First-principles data

Calculations on a film of MgBr₂ (0001) [P-3m1] on KHgF₃ (100) [Pm-3m] with r2SCAN+rVV10 yield a work of separation of 0.300 J/m2, a closest atomic contact across the interface of 3.00 Å and an interface dipole of -0.768 eV.
Calculations on a CaO₂H₂ (0001) [P-3m1]/SrAu₂O₄ (100) [I4₁/a] junction with r2SCAN+rVV10 with HSE06 band edges yield a VBO (film relative to the substrate) of -0.785 eV and a CBO (film relative to the substrate) of 2.23 eV.